{"formula": "α-AlF3(01-12) at its sixfold-coordinated site", "case": "reaction Al(CH3)2* + F* + CH4(g) → Al(CH3)3* + HF(g) at a top Al atom (originally bonded to 6 F), surface area of 1.92 nm² per cell", "xc": "rev-vdW-DF2//r²SCAN+rVV10", "remark": "not checked against measurements", "ΔE of ligand uptake [eV]": 2.62}